Simulation summary

Compound  Symmetry  System  Method  Remark  Result  measured
Zn5S3SeTe  C222  -  revPBE+D3(BJ)  doubtful: it includes the strain energy of another functional's geometry  energy relative to the Imm2 ordering -1.865 meV per atom  -
B2 NbRu  Pm-3m  -  DFT (PBE)  without LO-TO splitting  top zone-centre optical mode 117 cm-1  -
AlScN2  P3m1, no. 156  -  DFT (PBEsol)  -  cell volume per atom 12.2 Å^3/atom  -
Hf2GeSiO8  Pm  -  MACE-MPA-0 (machine-learned potential)  -  formation energy -2.89 eV/atom  -
V2ScYSi4S4  I4mm, no. 107  ε_biax = +1.6% in the (001) plane  DFT (r2SCAN)  -  average DOS within approximately ±0.4 eV of the Fermi level 0.432 states/eV per atom; energy relative to the unstrained structure 5.983 meV per atom; direction-averaged in-plane stress σip (positive for tension) 3.716 GPa  -
ScCl3  R-3, no. 148  -  r2SCAN+rVV10  -  computed smallest direct gap 4.266 eV  -
zinc blende GaN  F-43m, no. 216  -  GW (G₀W₀@LDA)  -  computed VBM–CBM gap 2.78 eV  band gap = 3.3 eV (zincblende, 0 K, direct)
Ni2PtIrSi4  Pm, no. 6  -  DFT (PBEsol)  -  formation energy -0.67 eV/atom  -